With r2SCAN, we obtain for cubic Laves phase UAl₂ a largest atomic moment of 2.43 μB, a magnetisation of 0.00 T, a size of the spin polarisation at Fermi level of 0.0 % and a lead of parallel spins over the best other order of -185 meV per magnetic atom.